Computed values

Compound & Space group & Case & Theory & Result \\
\hline
manganese disulfide(010) surface & Pnnm, No. 58 & top layer S, then Mn & r2SCAN & work function 5.9 eV \\
zinc-blende indium phosphide & - & P_In-Zn_In complex & HSE06 & μ_spin(q = +1) 0 μB; μ_spin(q = 0) 1 μB; μ_spin(q = -1) 0 μB \\
La2Ti2SiO9 & C2/m & (11-2) surface, ending in O over O and 2 O, from the bulk band edges & r2SCAN & IP 6.8 eV \\
Mg3Nb2O8 & Cmce, No. 64 & point defect Nb_i & r2SCAN with HSE06 band edges & unpaired-electron count n_unp at a net charge of +5 0.00; unpaired-electron count n_unp at a net charge of +4 1; unpaired-electron count n_unp at a net charge of +3 0.00; unpaired-electron count n_unp at a net charge of +2 1; unpaired-electron count n_unp at a net charge of +1 0.00; unpaired-electron count n_unp at a net charge of 0 1 \\